According to TASK, oxygen vacancy with incorporated nitrogen near the interface between amorphous Al2O3 and the amorphous InGaZn4O7 beneath it (distance from interface 1 into the amorphous InGaZn4O7: 2.2 Å) (remark: one site in one model; shallow levels aren't counted; the defect moves or rebonds away from this site; includes a wider rearrangement of the stack; a more oxidized form may be more stable) has a preferred charge state for a Fermi level at the valence band top of amorphous InGaZn4O7 of 5 e.